Calculated properties

Compound & Symmetry & System & Theory & Remark & Result \\
\hline
YbPd2 & Fd-3m & - & GGA-PBEsol & doubtful: two programs disagree under PBEsol & density of states within about 0.4 eV of the Fermi energy 5.261 states/eV per atom \\
trigonal Ge1 Pd3 Pt3 Si2 & P3 & - & DFT-LDA & - & density of states within about 0.4 eV of the Fermi energy 0.223 states/eV per atom \\
Mo2RhNi & Pmmm & - & HSE12 & - & density of states within about 0.4 eV of the Fermi energy 0.463 states/eV per atom \\
tetragonal Pd1 Pt1 Sn4 & P4/mmm & neutral Pd$_{\mathrm{i}}$ center, 24-atom supercell & r²SCAN & - & density of states within about 0.4 eV of the Fermi energy 0.382 states/eV per atom \\
rhombohedral P2 Sc1 Zr1 & R$\bar{3}$m & - & GGA-PBEsol & - & density of states within about 0.4 eV of the Fermi energy 0.358 states/eV per atom \\
cubic C1 In2 La6 O1 & Fm$\bar{3}$m & - & BEEF-vdW & - & density of states within about 0.4 eV of the Fermi energy 0.644 states/eV per atom \\
tetragonal Al3 Cu4 Ga1 Y2 & P$\bar{4}$m2 & Ge$_{\mathrm{Ga}}$ center, substitution level 1/4 & GGA-PBEsol & - & density of states within about 0.4 eV of the Fermi energy 0.475 states/eV per atom \\
orthorhombic Hf5 In8 Y1 & Cmmm & closely spaced dopants & HSE & - & density of states within about 0.4 eV of the Fermi energy 0.522 states/eV per atom \\
SrCa3Pt & Pm-3m & Ag substituting for Pt, 12.5% Ag & GGA-PBEsol & - & density of states within about 0.4 eV of the Fermi energy 0.688 states/eV per atom \\
orthorhombic Cu3 O1 S4 Sr2 & Imm2 & - & r²SCAN & - & density of states within about 0.4 eV of the Fermi energy 0.481 states/eV per atom \\
orthorhombic In1 La1 Ni2 & Pmma & Ag$_{\mathrm{In}}$ center, substitution level 1/8 & GGA-PBEsol & - & density of states within about 0.4 eV of the Fermi energy 0.681 states/eV per atom \\
orthorhombic Al7 Cu3 Ni4 & Amm2 & Ge$_{\mathrm{Al}}$ center (site 2 of 7), 7.14% Ge-doped & r2SCAN+rVV10 & - & density of states within about 0.4 eV of the Fermi energy 0.273 states/eV per atom \\
Nb2WMoSe8 & P1 & neutral Se vacancy (site 5 of 8), 24-atom cell & optB88-vdW & doubtful: the cells may differ in a second way, such as a distortion that only some of them made, so their differences needn't come from the stated change & density of states within about 0.4 eV of the Fermi energy 0.401 states/eV per atom \\
triclinic Hf4 N1 O1 & P$\bar{1}$ & neutral v$_{\mathrm{Hf}}$ center (next to 1 N and 2 O), 36-atom supercell & HSE & - & density of states within about 0.4 eV of the Fermi energy 0.362 states/eV per atom \\
monoclinic B2 Co1 Fe1 Ni2 & Cm & Zn$_{\mathrm{Co}}$ center, substitution level 1/6 & r²SCAN & - & density of states within about 0.4 eV of the Fermi energy 0.613 states/eV per atom; spin polarization ratio near the Fermi energy -55.80 %; cell spin magnetic moment 23.69 μB; maximum site-projected spin moment 2.537 μB \\
rutile-type ruthenium dioxide & - & N$_{\mathrm{O}}$ center, 25% N-doped & r²SCAN & - & density of states within about 0.4 eV of the Fermi energy 0.778 states/eV per atom \\